Computed values

1. monoclinic Y4Ga2O (yttrium gallium oxide) (P21/m): DFT-r2SCAN E_f -1.3 eV per atom
2. trigonal Cs24LaPr7Sb16O48 (P-3m1): DFT-r2SCAN E_f -2.1 eV per atom
3. tetragonal TcBe16Sn8Ge7As32 (P-4): DFT-r2SCAN E_f -0.2 eV per atom
4. tetragonal KCdAs (potassium cadmium arsenide) (P4/nmm): r²SCAN+rVV10 E_f -0.6 eV per atom
5. HfZr3C2 (R-3m): r²SCAN+rVV10 E_f -0.8 eV per atom
6. rhombohedral Ba4CoO6 (barium cobalt oxide) (R-3c): DFT-r2SCAN E_f -2.4 eV per atom
7. monoclinic SrCa3Ni4(SO4)8 (C2): r²SCAN+U E_f -2.0 eV per atom
8. monoclinic VIn17Al18P36 (vanadium indium aluminum phosphide) (Pm): r²SCANh E_f -0.6 eV per atom
9. TiRhZn (P-3m1): DFT-r2SCAN E_f -0.6 eV per atom
10. trigonal Sr24Hf5SiO36 (P-3): DFT-r2SCAN E_f -3.2 eV per atom
11. BiInTeO6 (P321): DFT-r2SCAN E_f -1.4 eV per atom
12. trigonal Ca8ZrTi7Te8O48 (P312): r²SCANh E_f -2.5 eV per atom
13. KLiBi2S4 (Cmcm): r²SCAN+rVV10 E_f -0.9 eV per atom
14. BeSc28Zr4N32 (P-43m), no spin: DFT-r2SCAN E_f -2.1 eV per atom
15. trigonal BaMg2N2 (barium magnesium nitride) (P-3m1), spin-restricted: DFT-r2SCAN E_f -0.7 eV per atom
16. monoclinic Na3GeSe3 (P21/c): r²SCAN+rVV10 E_f -1.0 eV per atom
17. tetragonal Sm3Si6N11 (P4bm): DFT-r2SCAN E_f -1.5 eV per atom
18. Ag8Cd16Al8TeS31 (Cm): r²SCANh E_f -0.9 eV per atom
19. tetragonal GdPd2Si2 (gadolinium palladium silicide) (I4/mmm): DFT-r2SCAN E_f -1.0 eV per atom
20. orthorhombic Sr2Ni2GeN (Immm): r²SCAN+rVV10 E_f -0.6 eV per atom
21. orthorhombic Gd-Rh-In compound GdRhIn2 (Cmcm): DFT-r2SCAN E_f -0.7 eV per atom
22. orthorhombic NaInBr4 (sodium indium bromide) (P212121): DFT-r2SCAN E_f -1.3 eV per atom
23. Ni3Sn-type Mg3Cd: DFT-r2SCAN E_f -0.1 eV per atom [measured: formation enthalpy = -22 kJ/mol for Mg3Cd, or -0.058 eV/atom (D019)]
24. monoclinic Fe5Ni2ZnSb16 (iron nickel zinc antimonide) (P2/m): DFT-r2SCAN E_f 0.0 eV per atom
25. GaSiSe (R-3m): r²SCAN+D4 E_f -0.5 eV per atom
26. orthorhombic WCr11Si24 (tungsten chromium silicide) (F222): DFT-r2SCAN E_f -0.2 eV per atom
27. CaAl2P2 (P63/mmc): DFT-HSE06 E_f -0.9 eV per atom
28. tetragonal Ga4GeSb2Se (I-42m): DFT-r2SCAN E_f -0.3 eV per atom
29. tetragonal Ta-Pd-Ag compound Ta2Pd9Ag (P4/mmm): DFT-r2SCAN E_f -0.4 eV per atom
30. hexagonal Mn-Ru compound MnRu3 (P63/mmc): DFT-r2SCAN E_f 0.0 eV per atom
31. hexagonal NaSnP (sodium tin phosphide) (P63mc): r²SCAN+rVV10 E_f -0.4 eV per atom
32. cubic Nd-Au-Bi compound Nd3Au3Bi4 (I-43d): r²SCAN+rVV10 E_f -0.9 eV per atom